SCAN+rVV10 gives Ni2Al2Se5 (space group P-3m1) (remark: not the ground state; doubtful) an average DOS within approximately ±0.2 eV of the Fermi level of 0.383 states/eV per atom.
BEEF-vdW gives a neutral Ta-on-Nb antisite (site 2 of 2) in VTaNbC3 (space group P3m1) (48-atom cell, from the pure elements) (remark: doubtful: it includes the strain energy of another functional's geometry) a defect formation energy of -0.1 eV.
WC gives the (100) surface of RhPt3 (space group I4/mmm) (9.7 Å film) a workfunction of 5.6 eV.
HISS gives the (100) surface of FeRu2V5 (space group I4/mmm) (6.2 Å thick) (remark: doubtful: it includes the strain energy of another functional's geometry) a surface energy of 3.4 J/m2.
DFT-LDA predicts that neutral H in an interstitial position (H_i) in Ga6PtSr (space group P4/mmm) (cell size N_atoms = 32) has an average DOS within approximately ±0.4 eV of the Fermi level of 0.286 states/eV per atom.
rVV10 gives neutral antisite Sn on the S sublattice (Sn_S) (next to 3 Sn) in a sheet of Sn2HfS3Se3 (cell size N_atoms = 27) (remark: doubtful) a valence band maximum below the vacuum level of 5.6 eV.
MACE-MPA-0 (machine-learned potential) predicts that Zn4CdMgS6 (space group Cm) has a volume per atom of 22 Å3/atom.
HISS predicts that Li at the Ag position (Li_Ag) in AgTa8 (space group I4/mmm) (1 out of 5) has an average DOS within approximately ±0.4 eV of the Fermi level of 0.679 states/eV per atom.